Crystal & Space group & System & Functional & Remark & Result \\
\hline
clean Ge(001)-2×1 & - & gain peak (mostly the scissor of BH2 bonded to two Ge) in the infrared difference spectrum (after less before, reacting groups only, field normal to the surface, 20 cm-1 line width) of the step BH3(g) → BH2* + H* (at the two atoms of one dimer (bare Ge and bare Ge)), 2.6 nm² cell & r2SCAN+rVV10 & other bonds also changed, which the equation doesn't show; the product may have lower forms & ω_harm 1070 cm⁻¹ \\
a-In-Zn-O (cation ratio In:Zn = 2:1) & - & Zn atom (bonded to 4 O at 1.93 to 2.13 Å), defect-free, quenched sample 5 & r2SCAN with semicore states & such values missed their lab check; a learned potential made the glass & ⁶⁷Zn NMR quadrupolar coupling parameter C_Q -22.4 MHz \\
W substituting for Ni at the Σ3 (111)[1-10] symmetric tilt grain boundary in CsCl-type NiAl & - & substituting for Ni 1.2 Å from the boundary plane, one solute atom per 0.57 nm² & r²SCAN & not checked against measurements & E_seg vs. substitutional solute in bulk NiAl (E_seg < 0: segregation favored) 0.40 eV \\
4H-SiC & P63mc & Ga on Si's site next to interstitial H, 4H polytype, charge -1, spin 1/2, on the quasi-cubic site of Si, about Cs symmetry, nucleus: Ga with 4 C at 1.99 to 2.01 Å, part of the defect, 2.42 Å from the atom with the most spin & PBEsol on HSE06 geometries & this charge is never the stable one; the isotropic part lacks core polarization & isotropic hyperfine parameter a(⁶⁹Ga) 76.6 MHz; b(⁶⁹Ga) (axial hf term, A∥ = a + 2b) 4.25 MHz \\
magnesium in place of an tungsten atom in amorphous W36Si14N50 & - & mean over sites & r²SCAN & not checked against measurements; a learned potential made the glass; only 1 site gave a value; sites were chosen for an easy hop of the host's atom & binding energy to a neighboring W vacancy (positive = attractive) 0.77 eV; activation energy of the vacancy hop relative to that of W itself (difference in barriers minus vacancy binding) -0.77 eV \\
wurtzite GaN & P63mc & Be on Ga's site next to interstitial F, in its lowest form at each charge & r²SCAN & not checked against measurements & relaxation volume in charge state 0 3.2 Å^3; dE_f/dε for biaxial strain in the (001) plane, tension positive, q = 0 -117 meV/%; strain derivative of the defect formation energy for uniaxial stress along [100] (tensile strain positive), charge state 0, minimum over defect orientations -83 meV/%; strain derivative of the defect formation energy for uniaxial stress along [100] (tensile strain positive), charge state 0, maximum over defect orientations 39 meV/% \\
zinc-blende-type AlN alloyed with Li and Ta at cation fractions of 4.17% and 4.17%, respectively & - & stress-free, one quasi-random Al44Li2Ta2N48 cell & r2SCAN+rVV10 & - & Q_Bader(Al), mean 2.49 e; Q_Bader(Ta), mean 2.49 e; Q_Bader(Li), mean 0.87 e; Q_Bader(N), mean -2.42 e \\
H-covered Si(001)-2×1, strained by −1.5% in its plane & - & reaction H* + H* → H2(g) (recombinative desorption; both atoms leave one Si atom) with both atoms from the first of two neighbouring top atoms that aren't dimerised (SiH-H and SiH-H), 2.29 nm² cell & ωB97M-V//r2SCAN+rVV10 with a CCSD(T) cluster correction & r2SCAN+rVV10 missed its lab check on barriers; a higher saddle may lie on the way & energy barrier of the reverse surface reaction, from adsorbed products -0.04 eV \\
monoclinic zirconia & - & Ta_Zr-Y_Zr, charge +1, spin 1/2, about C1 symmetry, nucleus: Ta with 7 O at 1.91 to 2.23 Å, part of the defect, 3.71 Å from the atom with the most spin & PBEsol on HSE06 geometries & transition-metal guests' couplings missed their lab check; the PAW potential made test molecules' isotropic parts too large; the isotropic part lacks core polarization & Fermi contact term of the ¹⁸¹Ta hyperfine coupling -5.90 MHz \\
an As dangling bond (backed by one As, one Ga and one In) with added S near the interface of Al2O3 on As-terminated In0.5Ga0.5As(001) & - & 0.9 Å into the In0.5Ga0.5As from interface 1, the upper As-terminated (001) face of In0.5Ga0.5As against Al2O3 & TASK & one site in one model; one charge is only metastable; a lower structure may be missing; the passivant also bonds to other atoms; includes a wider rearrangement of the stack; the same calculation in HSE06 missed its lab check & thermodynamic charge-state transition energy (+1/0) from the valence band top of In0.5Ga0.5As -0.30 eV; thermodynamic charge-state transition energy (+1/-1) from the valence band top of In0.5Ga0.5As -0.38 eV; thermodynamic charge-state transition energy (0/-1) from the valence band top of In0.5Ga0.5As -0.47 eV \\
Pca2₁ Hf0.5Zr0.5O2 with Al on 12.5% and W on 6.25% of the cation sites & - & stress-free, one quasi-random Hf13Zr13Al4W2O64 cell, uniform polarization reversal with the polar and spacer layers swapping roles & GGA-PBEsol & not checked against measurements & ΔE between final and initial polarization states, E_final − E_initial, with dopants kept on their original sites -21.4 meV per formula unit; spontaneous polarisation along c, taken as half the switched charge 37.4 μC/cm² \\
decomposition of surface-bound HCOOH to surface-bound COOH and H on Mo(110) with 10.7 coadsorbed CO per nm² & - & 1.12 nm² cell & RPBE//rev-vdW-DF2 & not checked against measurements & reaction energy relative to isolated adsorbed species, without coadsorbate interactions 0.13 eV \\
amorphous In-Ga-Zn-O (In:Ga:Zn = 10:1:1) & - & H atom (neighbours In at 1.75 Å (which has 5 O); nearest O at 2.72 and 2.82 Å) at an O vacancy holding one H (charge -1; as H on metal; the missing O was bonded to 4 In; nearest metals In at 2.0 Å, In at 2.5 Å, In at 2.5 Å, Ga at 2.7 Å and In at 3.2 Å) & HSE06 on r2SCAN geometries & such values missed their lab check, which had only other elements; a learned potential made the glass; it may ionize in a larger cell; metals trap two of the electrons, and in HSE06 such forms are almost never as stable as charge +1; includes a lasting rearrangement of the glass & ²H NMR quadrupolar coupling parameter C_Q 0.058 MHz; EFG asymmetry parameter η 0.03 \\
monoclinic-phase HfO2 (-111), bare prior to replacing O with 2 F (0.8 per square nanometre) & - & recoil ejection of F from the surface, kick along the outward normal to the F atom, which has 3 F-Hf bonds to the surface and is outermost, 1.31 nm² cell at 0 K & r2SCAN molecular dynamics & not checked against measurements; it probably comes clear as an ion, and the cost of making it neutral is counted; from the kinematics of one elastic head-on hit from behind, so not a sputtering threshold & lowest helium ion kinetic energy that can impart the threshold recoil 13.5 eV; lowest neon ion kinetic energy that can impart the threshold recoil 7.78 eV; lowest argon ion kinetic energy that can impart the threshold recoil 8.89 eV; lowest krypton ion kinetic energy that can impart the threshold recoil 12.9 eV; lowest xenon ion kinetic energy that can impart the threshold recoil 17.6 eV; knock-on threshold (incident electron energy) 63.3 keV \\
gaseous MoCl4(NEt2) & - & name: tetrachloro(diethylamido)molybdenum & G0W0@ωB97X-D3(BJ)//ωB97X-D3(BJ) & not checked against measurements & vertical ionization energy from occupied level 1 (counted from the HOMO, degenerate levels as one) 8.7 eV; vertical ionization energy from occupied level 2 (counted from the HOMO, degenerate levels as one) 10.0 eV; vertical ionization energy from occupied level 3 (counted from the HOMO, degenerate levels as one) 10.0 eV; vertical ionization energy from occupied level 4 (counted from the HOMO, degenerate levels as one) 10.3 eV; vertical ionization energy from occupied level 5 (counted from the HOMO, degenerate levels as one) 10.7 eV; vertical ionization energy from occupied level 6 (counted from the HOMO, degenerate levels as one) 10.7 eV \\
Ag & Fm-3m & dissolved Si & optB86b-vdW on r2SCAN geometries & the same calculation in r2SCAN missed its lab check on differences between solutes & equilibrium vacancy-mechanism diffusion activation energy Q, measured from its lowest-energy site 1.30 eV \\
reaction Zr(CH3)2Cp2* → Zr(CH3)Cp2* + CH3* on Si-terminated ZrSi2(021) (axes c < a < b) & - & - & optB88-vdW//rev-vdW-DF2 & this method puts whole depositions too far uphill & reaction energy relative to isolated adsorbed species, without coadsorbate interactions -1.11 eV \\
HfF4(-111) surface & - & reaction Hf(OCH3)3* + F* + CH3OH(g) → Hf(OCH3)4* + HF(g) at a top Hf atom (originally bonded to 6 F), 1.78 nm² cell & ωB97M-V//r2SCAN+rVV10 & not checked against measurements; a state may be metastable & reaction energy for uptake of the ligand 0.41 eV \\
bare InAs(110) surface & - & reaction H2Se(g) → SeH* + H* (dissociative adsorption; SeH goes to the In atom and H to the As atom) at two bonded surface atoms (bare In and bare As), 1.57 nm² cell & ωB97M-V//r2SCAN+rVV10 & r2SCAN+rVV10 missed its lab check on barriers & activation barrier relative to the adsorbed state 0.96 eV; ETS − E(separated reactants) 0.24 eV; reverse barrier 1.33 eV \\
(0001) face of wurtzite-structure ZnO after hydroxylation, carrying 5.6 OH bridges per nm² & - & surface O atom (bonded to H and Zn, and to Si of the adsorbate; donating an H bond to O; 0.6 Å above the adsorbate-free surface's top heavy atom) beside intact adsorbed SiH2I2, coverage 0.92 per nm² & HSE06 ΔSCF on r2SCAN+rVV10 geometries & its lab check passed, but had no case like this; the slab has an unscreened polarization field; the slab's own field lowers the top's lines by roughly 0.2 eV against the substrate's; at best metastable, as a reacted form is lower; a bond of the surface opens & O 1s core ionization energy (relative to the vacuum level of the surface with no adsorbate, calibrated using one experimental peak) 534.75 eV; O 1s binding energy shift relative to the substrate peak 1.64 eV \\
amorphous In-Ga-Zn-O (In:Ga:Zn = 5:1:6) & - & O atom (bonded to 3 In and 1 Zn; 2.92 Å from the defect) at an O vacancy holding one H (charge +1; as H on metal; the missing O was bonded to 3 In and 1 Zn; nearest metals Zn at 2.0 Å, In at 2.3 Å, In at 2.4 Å, In at 2.8 Å and In at 2.8 Å) & HSE06 on r2SCAN geometries & such values missed their lab check; a learned potential made the glass & ¹⁷O NMR quadrupolar coupling parameter C_Q -2.51 MHz \\
wurtzite AlN & P63mc & C on N's site next to Zr on Al's site, charge -1, spin 1/2, about Cs symmetry, nucleus: Al with 4 N at 1.87 to 1.93 Å, 2.91 Å from the atom with the most spin, mean of 2 alike & HSE06 & the isotropic part lacks core polarization & a_iso(²⁷Al) -2.31 MHz; ²⁷Al anisotropic hyperfine constant b (A∥ = a + 2b) 2.33 MHz \\
prereaction complex for the ligand exchange SnH2(CH3)2(g) + BH3(g) → SnH3(CH3)(g) + BH2CH3(g) & - & singlet & ωB97X-D3(BJ) & - & r_B–C (bond formed during the reaction) 3.44 Å; Mayer bond order of the B–C bond formed in the reaction 0.00 \\
V_In close to the interface of Al2O3 and In-terminated InP(001) & - & 1.2 Å into the InP from interface 1, the upper cation-terminated (001) face of InP against Al2O3, at a site bonded to 2 O + 2 P & HISS & one site in one model; a metastable level in HSE06; the defect moves or rebonds away from this site; includes a wider rearrangement of the stack; not converged with the cell's size; a charge may be bound only by the small cell; the same calculation in HSE06 missed its lab check & thermodynamic charge-state transition energy (+2/+1) from the valence band top of InP 0.48 eV \\